First-principles data

ScTe (P6_3/mmc, hexagonal), B on the Te site (site 2 of 2), 1 in 16 by DFT-PBEsol (remark: doubtful) -> substitution energy 2.34 eV
Ga2AlPSb2 (P1, triclinic), As on the P site (next to 3 Al and 1 Ga), 1 in 6 by DFT (LDA) (remark: doubtful: it includes the strain energy of another functional's geometry) -> substitution energy 0.07 eV